Calculated properties

At the r2SCAN with hybrid band edges level, a monolayer WSe₂ channel with a Sc₀.₉Ta₀.₁O₁.₃₇N₀.₁₅ dielectric (remark: a learned potential made the glass; this method failed its lab check) shows a valence-band offset ΔE_v (barrier for holes from the semiconductor into the insulator) of 1.609 eV.
At the r2SCAN with HSE06 band edges level, a Si(110) channel with a SiO₂ dielectric, graded model (remark: the glass was annealed by switching bonds; this method missed its lab check) shows a valence-band offset ΔE_v (barrier for holes from the semiconductor into the insulator) of 3.62 eV and an internal photoemission barrier of 3.56 eV.
At the r2SCAN+rVV10 with HSE06 band edges level, a Nb₃Si₂(110) contact to Ca₃BiN(110) (remark: this method failed a lab check: a barrier's change between two metals on one substrate) shows a p-type Schottky barrier height of 0.02 eV.
At the r2SCAN+rVV10 with HSE06 band edges level, a Ta₂Ni(110) contact to rhombohedral GeTe(11-20) (remark: this method failed a lab check: a barrier's change between two metals on one substrate) shows a p-type Schottky barrier height of -0.19 eV.
According to r2SCAN with hybrid band edges, a monolayer WSe₂ channel with an AlO₀.₆N₀.₆ dielectric (remark: a learned potential made the glass; this method failed its lab check) has a valence-band offset ΔE_v (barrier for holes from the semiconductor into the insulator) of 2.036 eV.
At the r2SCAN with hybrid band edges level, amorphous Nb2Si2O9 on GaN (remark: a learned potential made the glass; this method missed its lab check) shows a valence-band offset ΔE_v (barrier for holes from the semiconductor into the insulator) of 1.865 eV.
At the r2SCAN with hybrid band edges level, amorphous Nb2Si2O9 on 4H-SiC (remark: a learned potential made the glass; this method missed its lab check) shows a valence-band offset ΔE_v (barrier for holes from the semiconductor into the insulator) of 2.524 eV.
At the r2SCAN with hybrid band edges level, amorphous Al0.9Si0.1O0.34N0.8 on 4H-SiC (remark: a learned potential made the glass; this method missed its lab check) shows a valence-band offset ΔE_v (barrier for holes from the semiconductor into the insulator) of 0.86 eV.
At the r2SCAN with HSE06 band edges level, the MgLa/Ge(110) interface (remark: this method failed its lab check) shows a p-type Schottky barrier height of 0.15 eV.
At the r2SCAN with hybrid band edges level, a monolayer MoS₂ channel with an Al₀.₈Ca₀.₂O₁.₀₂N₀.₂₅ dielectric (remark: a learned potential made the glass; this method failed its lab check) shows a valence-band offset ΔE_v (barrier for holes from the semiconductor into the insulator) of 0.805 eV.
According to r2SCAN+rVV10 with HSE06 band edges, a MoB₂(10-11) contact to rhombohedral GeTe(11-20) (remark: this method failed a lab check: a barrier's change between two metals on one substrate) has a p-type Schottky barrier height of 0.15 eV.